Simulation summary

1. low-density a-InGaZnO4 (ρ = 5.53 g/cm³), Zn atom (bonded to 4 O; 2.56 Å from the defect) at an O vacancy holding two H (charge 0; as two H on metals; the missing O was bonded to 1 Ga and 2 Zn; nearest metals Zn at 1.7 Å, Ga at 2.2 Å, Zn at 2.6 Å, Zn at 3.3 Å and Ga at 3.7 Å): HSE06 on r2SCAN geometries (remark: such values missed their lab check; a learned potential made the glass; includes a lasting rearrangement of the glass) ⁶⁷Zn NMR quadrupolar coupling parameter C_Q -32.4 MHz
2. amorphous indium zinc oxide with an atomic In:Zn ratio of 1:3, Zn atom (bonded to 4 O at 1.91 to 2.04 Å), pristine structure from quench run 4: r2SCAN with semicore states (remark: such values missed their lab check; a learned potential made the glass) ⁶⁷Zn NMR quadrupolar coupling parameter C_Q -14.5 MHz
3. non-crystalline In–Ga–Zn oxide with [In]:[Ga]:[Zn] = 1:3:6, Zn atom (bonded to 4 O; 2.78 Å from the defect) (the higher in coupling of 2 such) at interstitial H (charge +1; as a hydroxyl; nearest metals Zn at 2.5 Å, In at 2.5 Å, Zn at 2.8 Å, In at 2.8 Å and Zn at 2.8 Å): r2SCAN (remark: such values missed their lab check; a learned potential made the glass) ⁶⁷Zn NMR quadrupolar coupling parameter C_Q 38.5 MHz, EFG tensor asymmetry 0.15
4. non-crystalline In–Ga–Zn oxide with [In]:[Ga]:[Zn] = 1:2:1, Zn atom (bonded to 4 O; to 5 O without the defect; 2.58 Å from the defect) at an O vacancy holding one H (charge -1; as H on metal; the missing O was bonded to 1 In, 2 Ga and 1 Zn; nearest metals Ga at 1.6 Å, In at 1.8 Å, Ga at 2.1 Å, Zn at 2.6 Å and Zn at 3.6 Å): r2SCAN (remark: such values missed their lab check; a learned potential made the glass; metals trap two of the electrons, and in HSE06 such forms are almost never as stable as charge +1) ⁶⁷Zn NMR quadrupolar coupling parameter C_Q 24.7 MHz, EFG tensor asymmetry 0.30
5. non-crystalline In–Ga–Zn oxide with [In]:[Ga]:[Zn] = 5:1:3, Zn atom (bonded to 6 O; 2.58 Å from the defect) at interstitial H (charge +1; as a hydroxyl; nearest metals In at 2.6 Å, Zn at 2.6 Å, In at 2.6 Å, In at 2.6 Å and In at 2.7 Å): r2SCAN (remark: such values missed their lab check; a learned potential made the glass) ⁶⁷Zn NMR quadrupolar coupling parameter C_Q 9.9 MHz, EFG tensor asymmetry 0.82
6. amorphous In-Ga-Zn oxide (In:Ga:Zn = 1:1:2), Zn atom (bonded to 4 O; 3.94 Å from the defect) at interstitial H (charge -1; as a hydroxyl; nearest metals In at 2.5 Å, In at 2.6 Å, In at 2.8 Å, Zn at 2.8 Å and Ga at 3.0 Å): HSE06 on r2SCAN geometries (remark: such values missed their lab check; a learned potential made the glass; metals trap two of the electrons, and in HSE06 such forms are almost never as stable as charge +1; includes a lasting rearrangement of the glass) ⁶⁷Zn NMR quadrupolar coupling parameter C_Q 28.4 MHz
7. amorphous In-Ga-Zn oxide (In:Ga:Zn = 1:3:2), Zn atom (bonded to 4 O at 1.89 to 2.06 Å), defect-free, quenched sample 2: HSE06 on r2SCAN geometries (remark: such values missed their lab check; a learned potential made the glass) ⁶⁷Zn NMR quadrupolar coupling parameter C_Q -20.6 MHz
8. amorphous In-Ga-Zn oxide (In:Ga:Zn = 1:1:4), Zn atom (bonded to 4 O; 3.17 Å from the defect) at an O vacancy holding one H (charge -1; as H on metal; the missing O was bonded to 4 Zn; nearest metals Zn at 1.1 Å, Zn at 1.6 Å, Zn at 2.2 Å, Zn at 3.2 Å and Zn at 3.3 Å): LAK on r2SCAN geometries (remark: such values missed their lab check; a learned potential made the glass; metals trap two of the electrons, and in HSE06 such forms are almost never as stable as charge +1; includes a lasting rearrangement of the glass) ⁶⁷Zn NMR quadrupolar coupling parameter C_Q 36.2 MHz